Simulation summary

With r²SCAN, we obtain for vacancy-assisted lanthanum migration in metallic rhodium in Fm-3m (substituting for Rh, as a complex with a vacant Rh site) (remark: this method missed its lab check on differences between solutes) a Q with thermal equilibrium vacancies of 2.70 eV and a diffusion activation energy at constant vacancy concentration of 0.86 eV.

With transition-state theory with Eckart tunneling on PW6B95-D3(BJ)//ωB97X-D3(BJ), we obtain for the gas-phase silylation Ir(MeCp)(chd) + SiH4 → Ir(SiH3)(chd) + MeCpH (MeCpH: 1-methylcyclopentadiene, chd: 1,3-cyclohexadiene) (remark: not checked against measurements; in ωB97M-V at 300 °C it's limited by the products' separation, so only an upper bound; part of the path wasn't followed, so the barrier may be higher) a log10 k at 100 °C (high-pressure limit, k in cm³ molecule⁻¹ s⁻¹) of -35.4, a log10 k at 200 °C (high-pressure limit, k in cm³ molecule⁻¹ s⁻¹) of -29.2, a log10 k at 300 °C (high-pressure limit, k in cm³ molecule⁻¹ s⁻¹) of -25.2 and a log10 k at 400 °C (high-pressure limit, k in cm³ molecule⁻¹ s⁻¹) of -22.7.

Calculations on the Cd–Cl bond in gas-phase CdCl with r2SCAN-D4//ωB97X-D3(BJ) (remark: not checked against measurements) yield a BDE(0 K) of 2.12 eV.

With optB86b-vdW on r2SCAN geometries, we obtain for migration of the silver interstitial in tantalum disilicide in P6_222 (remark: not checked against measurements) an Em (3D) of 0.79 eV and a dissolution energy of Ag at the rate-limiting saddle point (reference: bulk silver) of 6.09 eV.

With PBE0-D3(BJ)/SMD//B3LYP-D4, we obtain for aqueous-phase Si–N bond breaking by HF in silicon nitride modeled by the Si(NH2)2F-NHSiH3 cluster (6 extra explicit H2O, [etchant] = 1 M, associative alternative to the lowest pathway found) (remark: this method missed its lab check; ωB97M-V's Si-N barriers are far below those from measured etch rates) an effective activation Gibbs energy at 25 °C (maximum rise above the lowest preceding minimum, reactants included) of 58.2 kJ mol⁻¹.

With harmonic transition-state theory on RPBE//rev-vdW-DF2, we obtain for the reaction Al(N(CH3)2)3* + TaCl5* → Al(N(CH3)2)3Cl* + TaCl4* on Al-terminated Al3Ta(110) (remark: the program warned about an electronic state) a 300 °C reverse rate constant per site at unit coverages, log10(k/s⁻¹) of -0.6.

With r²SCAN, we obtain for lithium at the silicon position in 4H-silicon carbide in P6_3mc (2a site, CN = 4 (C), d_avg = 1.88 Å) (remark: the spin is unsure) a number of unpaired spins in charge state 0 of 3, a number of unpaired spins in charge state -1 of 2, a number of unpaired spins in charge state -2 of 1, a number of unpaired spins in charge state -3 of 0.0, an on-site magnetic moment of Li in the 0 charge state, integrated over the PAW sphere of 0.11 μ_B and an on-site magnetic moment of Li in the -1 charge state, integrated over the PAW sphere of 0.06 μ_B.

Calculations on the removal of one surface atom as Ta(g) on initially bare cubic TaN(100), after replacing 7.8 N per nm² by O (simulation cell with a 0.77 nm² cross-section parallel to the surface) with RPBE//r2SCAN+rVV10 (remark: not checked against measurements; a rebuilt layer, which a real surface needn't reach; an upper bound; the starting surface has a lower form) yield a ΔE_removal at the most favorable site found, with any ligands drawn from the surface of 10.69 eV.